formula & space group & method & result \\
\hline
Sn3Ge2Te6 & R-3m & r²SCAN+rVV10 & average Bader charge of Sn 0.68 e; average Bader charge of Ge 0.39 e; average Bader charge of Te -0.47 e \\
AuRu₂O₃F₆ & Cm, No. 8 & DFT (r2SCAN) & shortest Ru–O distance 1.82 Å; shortest Ru–F distance 1.87 Å; shortest Au–F distance 2.09 Å \\